First-principles data

compound & system & functional & remark & result \\
\hline
amorphous oxide of Ga and Zn in the atomic ratio 1:5 & O atom (bonded to 4 Zn; 2.86 Å from the defect) at interstitial H (charge -1; as H on metal; nearest metals Zn at 1.7 Å, Zn at 1.8 Å, Zn at 2.8 Å, Zn at 3.3 Å and Zn at 3.4 Å) & r2SCAN meta-GGA & such values missed their lab check; a learned potential made the glass; usually not the lowest form at this charge & ¹⁷O quadrupolar coupling constant C_Q 2.31 MHz; ηQ 0.26 \\
TiN(100) with one N at 2.1 Å depth replaced by Sc & Sc relaxes off the site & rev-vdW-DF2 & this method missed its lab check on pure metals; run without spin, though it may be magnetic; metastable, as a structure with a displaced host atom lies over 1 eV lower & substitution energy of Sc for N, Sc from solid Sc, N returned to gaseous NH3 minus 3/2 H2 10.19 eV; energy of the impurity at this site relative to the same kind of site 4.3 Å deep (negative means more stable here) 0.36 eV \\